Simulation summary

At the DFT (LDA) level, TiMg₆O₈ (No. 225) (+0.75% uniaxial strain parallel to [001]) shows a calculated band gap of 3.7 eV.
According to vdW-DF-C09, Sn₃Ca₂O₈ (No. 12) (pressure: 15 GPa) has a calculated band gap of 2.7 eV.
According to DFT-HSE06, Na4OCl2 (I4/mmm) has a calculated band gap of 3.5 eV.
According to N12-SX, Sb₄S₅ (No. 4) (pressure: 2 GPa) has a calculated band gap of 1.7 eV.
According to DFT-r2SCAN, Ge (Ia-3) has a calculated band gap of 0.0 eV.
At the HSE06+D3(BJ) level, ordered Zr₀.₅Ti₀.₅Se₃ (No. 6) shows a calculated band gap of 0.3 eV.
According to DFT-HSE06, AlB2P2Sb (P3m1) has a calculated band gap of 1.0 eV.
At the DFT-r2SCAN level, AlAgSTe (No. 24) shows a calculated band gap of 1.5 eV.
According to rSCAN, TaInF₆ (No. 166) has a calculated band gap of 4.0 eV.
At the PBEsol+D3(BJ) level, tetragonal SiS2 (I-42d) shows a calculated band gap of 2.5 eV.
At the vdW-DF2 level, InNi₅P (No. 123) shows a calculated band gap of 0.0 eV.
At the DFT-HSE06 level, high-cristobalite AlPO₄ shows a calculated band gap of 7.2 eV. Experimentally, AlPO4 (phase not stated) has an optical gap of 8.1 eV.